Calculated properties

Within PBE0-D3(BJ)//ωB97X-D3(BJ), gaseous SeOCl (name: chlorooxoselenium) (remark: not checked against measurements; a ground state's spin is unsure) is found to have an anion vertical electron detachment energy (VEDE) of 4.11 eV.
gaseous Si(nPr)F3 (name: trifluoro(propyl)silane) was studied in ωB97M-V//ωB97X-D3(BJ) (remark: not checked against measurements; the ion is at best metastable), where its anion vertical electron detachment energy (VEDE) equals 1.53 eV.